First-principles data

RbSc2Hf5N8 [P63/mmc] / r2SCAN / calculated VBM–CBM gap: 0.00 eV
Sr3As2O [P4/mbm, #127] / HSE06 / calculated VBM–CBM gap: 1.24 eV
Mg3Ta4O12F2 [C2/c] / HSE06 / calculated VBM–CBM gap: 5.79 eV
Mg2Be2Te3Se [C2, #5] / HSE06 / calculated VBM–CBM gap: 2.81 eV
Ca2Pb2Mg2WTeO12 [P1, #1] / HSE06 / calculated VBM–CBM gap: 3.92 eV
strontium copper titanium sulfide (SrCu2TiS4) [P222_1, #17] / HSE06 / calculated VBM–CBM gap: 2.14 eV
Sc3HfC3 [I4132] / LDA / calculated VBM–CBM gap: 0.00 eV
BeSiAs2 [Pna2_1, #33] / HSE06 / calculated VBM–CBM gap: 1.53 eV
Li6ZnGeSi2Te2Se8 [C2, #5] / HSE06 / calculated VBM–CBM gap: 2.74 eV
Zn24Se6S17 [Pm, #6] / r2SCAN / calculated VBM–CBM gap: 2.08 eV
calcium magnesium vanadium oxide (Ca5Mg4V6O24) [Fddd, #70] / HSE06 / calculated VBM–CBM gap: 4.94 eV; vs measured: Ca5Mg4V6O24 (garnet, Ia-3d): optical gap = 2.59 eV (powder, diffuse reflectance)
Cu16Ga7SnB8PS31 [P1, #1] / r²SCANh / calculated VBM–CBM gap: 1.40 eV